Simulation summary

1. calcium silver indium telluride (Ca$_{2}$AgInTe$_{4}$) [I-42m], (110) slab: r2SCAN+rVV10 (remark: perhaps lowered by a distortion) surface energy σ 0.44 J m⁻²
2. Co2PdNb4Te12 [C2/m], (40-1) surface, no spin: r2SCAN+rVV10 surface energy σ 0.29 J m⁻²
3. SrCa15Ge16N32 [I-4], (110) surface: r2SCAN surface energy σ 1.42 J m⁻²
4. copper mercury gallium selenide (CuHg$_{2}$GaSe$_{4}$) [I-4], (102) slab: r2SCAN surface energy σ 0.31 J m⁻²
5. hafnium osmium arsenide (HfOsAs) [F-43m], (100) slab: r2SCAN surface energy σ 1.58 J m⁻²
6. MnAl3 [P-6m2], (21-32) surface: r2SCAN surface energy σ 1.29 J m⁻²
7. LaY2Ge4 [Immm], (114) surface: r2SCAN surface energy σ 0.87 J m⁻²
8. Pd-Ag compound Pd$_{3}$Ag$_{4}$ [R-3m], (10-14) slab: r2SCAN surface energy σ 1.23 J m⁻²
9. Magnéli phase V$_{5}$O$_{9}$, (10-2) slab: r2SCAN+rVV10 surface energy σ 1.17 J m⁻²
10. Sr2ReN3 [C2/c], (010) surface: r2SCAN surface energy σ 0.76 J m⁻²
11. Ag$_{2}$HgGeSe$_{3}$S [Cm], (110) slab: r2SCAN+rVV10 surface energy σ 0.40 J m⁻²
12. Sr-Ga compound SrGa$_{4}$ [I4/mmm], (110) slab: r2SCAN surface energy σ 0.79 J m⁻²
13. rubidium yttrium sulfide (RbYS$_{2}$) [R-3m], (10-17) slab: r2SCAN surface energy σ 0.47 J m⁻²
14. NaCl-type magnesium telluride, (210) slab: r2SCAN+rVV10 surface energy σ 0.53 J m⁻²
15. Mg$_{3}$Te$_{2}$Se [Cmc2$_{1}$], (110) slab: r2SCAN+rVV10 surface energy σ 0.48 J m⁻²
16. lanthanum indium telluride (La$_{3}$InTe$_{2}$) [Immm], (103) slab: r2SCAN surface energy σ 0.55 J m⁻²
17. scandium silver germanide (Sc$_{2}$AgGe$_{2}$) [P4/mbm], (100) slab: r2SCAN surface energy σ 1.27 J m⁻²
18. Fe-Co compound Fe$_{7}$Co$_{2}$ [P-3m1], (11-21) slab: r2SCAN surface energy σ 2.79 J m⁻²
19. SbTeSe$_{3}$ [P2$_{1}$/m], (31-1) slab: r2SCAN+rVV10 (remark: perhaps lowered by a distortion) surface energy σ 0.19 J m⁻²
20. monoclinic strontium aluminate, (001) slab: r2SCAN+rVV10 surface energy σ 1.44 J m⁻²
21. zinc beryllium telluride (ZnBeTe$_{2}$) [P-4m2], (100) slab: r2SCAN+rVV10 surface energy σ 0.50 J m⁻²
22. Y-Sc-Al compound YScAl [Cmcm], (041) slab: r2SCAN+rVV10 surface energy σ 1.48 J m⁻²
23. Co-Be compound CoBe$_{3}$ [I4/mmm], (110) slab: r2SCAN surface energy σ 2.88 J m⁻²
24. γ-brass Ag$_{5}$Cd$_{8}$, (310) slab: r2SCAN surface energy σ 0.89 J m⁻²